Computed values

compound, symmetry, system, theory, remark, overall reaction energy per atom removed [eV]
clean β-Ga2O3(010), -, "reaction Ga* + 3 iPrOH(g) → Ga vacancy holding 3 H + Ga(OiPr)3(g) at a top Ga atom (originally bonded to 3 O), 1.37 nm² surface cell", HSE06-D3(BJ)//r2SCAN+rVV10, "r2SCAN+rVV10 missed its lab check on which materials etch; the surface is metastable, as it has a lower form", -2.00
(10-10) LaCl3, -, "reaction La* + 3 Cl* + NH3(g) → La vacancy + LaCl2(NH2)(g) + HCl(g) at a top La atom (originally bonded to 8 Cl), 1.96 nm² surface cell", ωB97M-V//r2SCAN+rVV10, r2SCAN+rVV10 missed its lab check on which materials etch, 6.77
bulk solid PdCl2, Pnnm, etch reaction PdCl2(s) + 2 HBr(g) → PdBr2(g) + 2 HCl(g), RPBE//r2SCAN+rVV10, only r2SCAN+rVV10 has a lab check's verdict; another spin state is close in energy, 0.86
bulk solid Al2O3, R-3c, etch reaction 1/2 Al2O3(s) + 3 HCl(g) + PEt3(g) → AlCl3(PEt3)(g) + 1.5 H2O(g), ωB97M-V//r2SCAN+rVV10, only r2SCAN+rVV10 has a lab check's verdict, -0.09
GaF3(01-12) (6-fold coordinated site), -, "reaction Ga* + 3 F* + 3 Hacac(g) → Ga vacancy + Ga(acac)3(g) + 3 HF(g) at a top Ga atom (originally bonded to 6 F), 2.01 nm² surface cell", r2SCAN+rVV10, this method missed its lab check on which materials etch, 3.39
fluorinated bixbyite Y2O3(111) with 3.1 F/nm², -, "reaction Y* + 3 F* + 3 SiI4(g) → Y vacancy + YI3(g) + 3 SiFI3(g) at a top Y atom (originally bonded to 3 O and 3 F), 1.94 nm² surface cell", rev-vdW-DF2//r2SCAN+rVV10, r2SCAN+rVV10 missed its lab check on which materials etch, 6.90
bulk solid FeF3, R-3c, etch reaction FeF3(s) + 3 Hhfac(g) → Fe(hfac)3(g) + 3 HF(g), RPBE//r2SCAN+rVV10, only r2SCAN+rVV10 has a lab check's verdict; another spin state is close in energy, 0.81
bulk solid CaF2, Fm-3m, etch reaction CaF2(s) + 2 CH3OH(g) → Ca(OCH3)2(g) + 2 HF(g), rev-vdW-DF2//r2SCAN+rVV10, only r2SCAN+rVV10 has a lab check's verdict, 5.42